Simulation summary

| Crystal | Symmetry | System | Functional | Remark | Result |
|---|---|---|---|---|---|
| rupture of the Si–N linkage upon H<sub>2</sub>PO<sub>4</sub>⁻ attack on Si(NH<sub>2</sub>)(OH)<sub>2</sub>–NHSiH<sub>3</sub> (a molecular model of silicon nitride) in aqueous media | - | associative attack at 1 molar etchant, with 3 more water molecules included explicitly | LC-ωPBE-D3(BJ)/SMD//B3LYP-D4 | this method missed its lab check; probably overstates the barrier, as another protonated group would leave first; ωB97M-V's Si-N barriers are far below those from measured etch rates | Gibbs energy barrier at 25 °C (largest rise from the reactants or any minimum reached first) 41.2 kJ/mol; log10 of the Eyring rate per bond in s⁻¹ (25 °C, 1 mol/L of etchant) 5.6 |
| monoclinic hafnia | - | complex formed by an O vacancy and a H interstitial defect (V<sub>O</sub>–H<sub>i</sub>), O site in a shell of 3 Hf, mean radius 2.08 Å, charge states +1 and 0 with net moments of 0 μB and 1 μB respectively | HISS | one charge is never the lowest (negative U); this method missed its lab check | transition level above valence band (+1/0) 6.03 eV; transition level below conduction band (+1/0) 0.55 eV |
| surface step cod* + O* → cyclo[CCH<sub>2</sub>CH<sub>2</sub>CHCHCH<sub>2</sub>CH<sub>2</sub>CH]* + OH* on Ir(100) | - | cod: 1,5-cyclooctadiene | r2SCAN+rVV10//rev-vdW-DF2 | not checked against measurements | reaction energy (each species adsorbed separately) -0.45 eV |
| c-boron phosphide | - | Ba substituting for B (Ba<sub>B</sub>) | HSE | not checked against measurements | transition level above valence band (0/-1) 1.14 eV; transition level below conduction band (0/-1) 0.82 eV |
| β-Ga2O3 | C2/m | F on O's site next to Fe on Ga's site, charge 0, spin 2, on the O site with 3 Ga at a mean 1.91 Å and the Ga site with 6 O at a mean 2.00 Å, about C1 symmetry, nucleus: O with 3 Ga at 1.86 to 2.01 Å and 1 Fe at 2.19 Å, 2.19 Å from the atom with the most spin, mean of 2 alike | PBEsol on HSE06 geometries | the sign means little, as η is near 1 | quadrupole coupling eQVzz/h of ¹⁷O -2.92 MHz |
| wurtzite ZnO | P63mc | Ce on Zn's site, charge +2, no free-carrier scattering, 1e20 defects/cm³ | PBEsol (partly with r2SCAN force constants) + T-matrix and Boltzmann transport | the same calculation in r2SCAN missed its lab check on dopants that give free carriers; the defect's scattering is probably a little low; the longest shear waves are probably too slow | mean phonon-defect scattering rate from the force-constant change alone (0.5 THz) 0.57 ns⁻¹; mean phonon-defect scattering rate from the force-constant change alone (1 THz) 7.3 ns⁻¹ |
| reaction Ti(CH3CH(CH2)O)(CH3CH(CH3)O)3* → Ti(CH3CH(CH3)O)3* + CH3CH(CH2)O* on Si/Ti-terminated C54-TiSi2(131) (axes a < b < c) | - | - | RPBE//rev-vdW-DF2 | the saddle has no imaginary mode on a rigid slab | activation barrier from the adsorbed reactant 0.25 eV |
| bare (11-20) face of 4H-SiC | - | Si atom (in SiH3; bonded to 3 H, and to C of the surface) of reacted SiH4 (split into SiH3 (on C) and H (on Si)), adsorbed at an areal density of 0.93/nm² | r2SCAN on r2SCAN+rVV10 geometries | other products may be lower | Bader charge of Si (ground state) 2.62 e; Bader charge of Si (with the core hole, counting its charge) 1.60 e; adsorbate's gain of Bader electrons with the core hole (which overstates the charge transfer) 0.82 |
| amorphous In-Zn-O with In:Zn = 2:1 | - | O atom (bonded to 3 In and 1 Zn at 2.04 to 2.35 Å), pristine, quenched model 6 | r2SCAN with semicore states | such values missed their lab check; a learned potential made the glass | quadrupole coupling C_Q of ¹⁷O 2.06 MHz |
| a-SiO<sub>2</sub> (4.1 OH/nm²) | - | band of the umbrella of CH3 bonded to C (mixed with the wag of CH2 bonded to C and N; one mode per cell) at the reacting site after the step O-H* + (O)2Hf(NEtMe)2* → (O)3Hf(NEtMe)* + HNEtMe (earlier: Hf(NEtMe)4 binds at O-H and loses NEtMe as HNEtMe, then the grafted group loses NEtMe as HNEtMe to another O-H), lateral cell size 1.5 nm² | GGA-PBEsol | such values missed their lab check in r2SCAN+rVV10; one small patch, and a learned potential made the glass; the product may have lower forms | harmonic wavenumber 1331 cm-1 |
| HfZrO<sub>4</sub> (HZO) | Pc | complex formed by Sc substituting for Hf and Sr substituting for Hf (Sc<sub>Hf</sub>–Sr<sub>Hf</sub>), polar orthorhombic phase, Hf and Zr in alternate (001) planes, charge -1, atom: Sr with 8 O at 2.34 to 2.92 Å, part of the defect | PBEsol ΔSCF on r2SCAN geometries | such values missed their lab check, which had only other elements | core-level Sr 3d binding-energy shift (relative to Sr on Hf's site at charge -2) 1.09 eV |
| wurtzite aluminum nitride | - | Os substituting for Al (Os<sub>Al</sub>), charge 0, spin 1/2, about Cs symmetry, nucleus: Al with 4 N at 1.89 to 1.92 Å, 3.3 Å from the atom with the most spin, mean of 2 alike | HSE | the isotropic part lacks core polarization | isotropic ²⁷Al hyperfine coupling a 3.77 MHz; axial ²⁷Al hyperfine coupling b (A∥ = a + 2b) 0.53 MHz |
| Ge-Si oxidation in Ge(OH)<sub>3</sub>-SiH<sub>3</sub> (cluster model for SiGe) by peroxyethanoic acid with added HF, aqueous | - | 3 more explicit waters, c(etchant) = 1 mol/L, etchant preassembled, oxidation in multiple steps | PBE0-D3(BJ)/SMD//B3LYP-D4 | this method missed its lab check; the change with temperature is unreliable; ωB97M-V's barriers for Ge and SiGe are far above those from measured etch rates | log10 of the Eyring rate per bond in s⁻¹ (80 °C, 1 mol/L of preassociated etchant) 1.8 |
| clean anatase-TiO<sub>2</sub>(101) slab | - | C atom (bonded to H and 2 C) of intact adsorbed pyrrole, adsorbed at an areal density of 0.86/nm² | r2SCAN+rVV10 | - | bond length C-H 1.08 Å; shortest bond length C-C 1.37 Å; longest bond length C-C 1.42 Å; height above the adsorbate-free surface's top heavy atom 2.5 Å |
| Si<sub>3</sub>Ge (space group P-4m2) in which Se replaces 6.25% of the Ge atoms (7.5×10²⁰ cm⁻³) | - | ordered-alloy model without spin-orbit coupling, periodic arrangement of neutral dopant atoms, undoped bulk r2SCAN cell dimensions | HSE06 on r2SCAN geometries | not checked against measurements; a negative gap means that bands overlap; its carriers are neither clearly free nor bound | computed gap between the doped cell's filled and empty bands (at the sampled k-points) -0.061 eV |
| homogeneous gas-phase abstraction Al(CH<sub>3</sub>CH(CH<sub>3</sub>)O)(CH<sub>3</sub>)<sub>2</sub> + CF<sub>3</sub> ⟶ Al(CH<sub>3</sub>CH(CH<sub>2</sub>)O)(CH<sub>3</sub>)<sub>2</sub> + CHF<sub>3</sub> | - | - | PBE0-D3(BJ)//ωB97X-D3(BJ) | the same calculation in ωB97M-V missed its lab check on activation energies | activation enthalpy at 298 K (from separated reactants, doublet path) 17.4 kJ/mol |
| a-Ta<sub>2</sub>O<sub>5</sub> | - | one Kr atom, at one cell's bottleneck, in a ring of 8 Ta and 8 O atoms, centred 1.63 Å from the nearest atom of the undisturbed glass, closest contact Kr to O 2.58 Å | rev-vdW-DF2 on r2SCAN+rVV10 geometries | not checked against measurements; a learned potential made the glass; bonds of the glass change | barrier to permeation (highest point of the easiest path through the glass, relative to the free gas) 3.87 eV; barrier to diffusion (highest point of the easiest path through the glass, relative to the lowest site) 3.29 eV |
| amorphous InGaZnO_x (In/Ga/Zn molar ratio 3/1/2) | - | hydroxyl's H at interstitial H (charge -1; with two electrons trapped on metals) | HSE06 on r2SCAN geometries | such values missed their lab check, which had only other elements; a learned potential made the glass; most sites may ionize in a larger cell; some sites aren't minima in HSE06; some sites include a lasting rearrangement of the glass; most sites are probably less stable than at charge +1 | size of the quadrupole coupling C_Q of ²H (mean over 28 sites) 0.251 MHz; size of the quadrupole coupling C_Q of ²H (lowest of 28 sites) 0.116 MHz; size of the quadrupole coupling C_Q of ²H (highest of 28 sites) 0.302 MHz; scatter (1σ) of the size of the quadrupole coupling C_Q of ²H (over 28 sites) 0.043 MHz; size of the quadrupole coupling C_Q of ²H (mean over the 8 sites where its O is bonded to 2 In and 1 Zn) 0.268 MHz; size of the quadrupole coupling C_Q of ²H (mean over the 5 sites where its O is bonded to 1 In and 1 Ga) 0.271 MHz |
| amorphous InGaZnO_x (In/Ga/Zn molar ratio 1/2/1) | - | O atom (bonded to 2 Ga and 1 Zn; 3.70 Å from the defect) at interstitial H (charge +1; as a hydroxyl; nearest metals Ga at 2.4 Å, Ga at 2.4 Å, Zn at 2.6 Å, Zn at 2.7 Å and In at 2.8 Å) | LAK on r2SCAN geometries | such values missed their lab check; a learned potential made the glass | quadrupole coupling C_Q of ¹⁷O 5.26 MHz |
| gas-phase formation of TaBrF<sub>4</sub> and BBr<sub>2</sub>F from TaF<sub>5</sub> and BBr<sub>3</sub> via ligand exchange | - | - | CCSD(T)//ωB97X-D3(BJ) | not checked against measurements | reaction enthalpy at 298 K -31.8 kJ/mol |
| COH(ads) → OH(ads) + C(ads) on the mixed Al/Cu-terminated θ-CuAl<sub>2</sub>(101) surface | - | - | harmonic transition-state theory on rev-vdW-DF2 | this method missed its lab check on barriers | log10 of the forward rate constant in s⁻¹ (200 °C) 11.7; log10 of the forward rate constant in s⁻¹ (300 °C) 12.0; log10 of the forward rate constant in s⁻¹ (400 °C) 12.2 |
| interstitial H near the interface of SiO2 on GaN(1-100) | - | 4.6 Å into the amorphous SiO2 from interface 1, bonded to 1 O at charge +1, bonded to 1 Si at charge -1 | HSE | one site in one model; shallow levels aren't counted; its depth differs with its charge | stable charge across the gap of GaN 1 e |
| rutile GeO2 (P42/mnm) with Zr on 6.25% of the Ge sites (2.2×10²¹ cm⁻³) | - | periodic array of neutral dopants, at the undoped r2SCAN lattice | r²SCAN | not checked against measurements | mean linear lattice strain if the cell were freed 0.823 %; lattice strain along c if the cell were freed 0.968 %; lattice strain perpendicular to c if the cell were freed 0.750 %; linear lattice strain per dopant density 3.68 Å³; computed change in the band gap from the dopants' lattice strain alone -0.349 eV |
| electron-impact ion-pair formation from gas-phase FeI(CO)<sub>3</sub> giving Fe(CO)<sub>3</sub>⁺ and I⁻ | - | - | CCSD(T)//ωB97X-D3(BJ) | not checked against measurements; some of this molecule's thresholds have a large triples correction; a ground state's spin is unsure | thermochemical threshold energy at 0 K 6.77 eV |